BaLaNbVO₆ [C2/m] | r2SCAN | net moment: 0.00 μB/atom
Y-Ni-Zn compound Y₂Ni₃Zn₁₄ [R3̄m] | r2SCAN | density: 7.55 g/cm³ | energy above competing phases: -40 meV/atom | cohesive energy: 2.60 eV/atom | states at Fermi level: 0.37 per eV per atom
WOI₃ [P4₂/mnm] | r2SCAN+U+rVV10 | density: 6.33 g/cm³ | energy above competing phases: 17 meV/atom
Rb2PtF6 [P-3m1] | r2SCAN+rVV10 | net moment: 0.00 μB/atom
manganese indium fluoride MnInF₃ [Pm3̄m] | r2SCAN+U | density: 4.94 g/cm³ | energy above competing phases: 60 meV/atom
SrCo2O3 [Cmcm] | r2SCAN+U | net moment: 0.00 μB/atom
iron tungsten nitride FeW₂N₅ [C222₁] | r2SCAN | net moment: 0.00 μB/atom
lithium magnesium manganese nitride Li₂Mg₃Mn₂N₄ [Pmm2] | r2SCAN | largest atomic moment: 3.35 μB | magnetisation: 0.00 T
Ba2NiTcO6 [Fm-3m] | HSE06 | calculated least direct gap: 1.20 eV | density: 6.79 g/cm³
Ruddlesden–Popper Sr₂FeO₃F | r2SCAN+U+rVV10 | energy of formation: -2.93 eV/atom
sodium nickel fluoride Na₅Ni₃F₁₈ [P312] | r2SCAN+U | density: 3.29 g/cm³ | energy above competing phases: 66 meV/atom | states at Fermi level: 0.43 per eV per atom
MgCo6P4 [P-6m2] | r2SCAN | net moment: 0.18 μB/atom